Computed values

Task: estimate the HSE06 ΔSCF on r2SCAN+rVV10 geometries result for a surface Al atom (bonded to 3 O, and to Cl of the adsorbate; 0.1 Å below the adsorbate-free surface's top heavy atom) beside reacted SiH2Cl2 (split into ClH2Si (on O) and Cl (on Al)) on bare a-Al$_2$O$_3$ surface (coverage 0.90 per nm²) (remark: its lab check passed, but had no case like this; one small patch, and a learned potential made the glass; its calibration, in a metal, may not carry over; other products may be lower).
Answer: binding energy E$_b$ of the aluminum 2p3/2 level with respect to the vacuum level of the surface without adsorbates (calibrated to one measured line) 79.88 eV

Q: What does rev-vdW-DF2 give for the aluminum acetylacetonate species Al(acac)(CH$_3$)$_2$ on Pt(111) (acac: acetylacetonate) (remark: a bond is so stretched that an adsorbate may be little more than its pieces; some starts fell apart, so it may be short-lived)?
A: The maximum C–O bond distance in the adsorbate is 1.37 Å.

Task: estimate the transition-state theory with Eckart tunneling on CCSD(T)//ωB97X-D3(BJ) result for ScBr$_3$ + CH$_3$C(O)OH → Sc(CH$_3$C(O)O)Br$_2$ + HBr (protonolysis, gas phase) (remark: the same calculation in ωB97M-V missed its lab check on rates; in ωB97M-V at 300 °C it's limited by collisions, so only an upper bound; overstated, as the saddle lies below the reactants; its basis overbinds saddles with such heavy atoms, so the barrier is probably too low).
Answer: log10(k$_∞$/cm³ molecule⁻¹ s⁻¹) at 100 °C -9.5, log10(k$_∞$/cm³ molecule⁻¹ s⁻¹) at 200 °C -9.5, log10(k$_∞$/cm³ molecule⁻¹ s⁻¹) at 300 °C -9.4 and log10(k$_∞$/cm³ molecule⁻¹ s⁻¹) at 400 °C -9.4

Q: What does ωB97M-V//ωB97X-D3(BJ) give for the bimolecular gas-phase exchange SiF$_3$CH$_3$ + Al(CH$_3$)$_3$ → SiF$_2$(CH$_3$)$_2$ + Al(CH$_3$)$_2$F (remark: not checked against measurements)?
A: The enthalpy change from reactants to products at 298 K is -49.6 kJ/mol, the reaction free energy ΔG at 100 °C and 1 bar is -53.4 kJ/mol, the reaction free energy ΔG at 200 °C and 1 bar is -54.8 kJ/mol, the reaction free energy ΔG at 300 °C and 1 bar is -56.2 kJ/mol and the reaction free energy ΔG at 400 °C and 1 bar is -57.6 kJ/mol.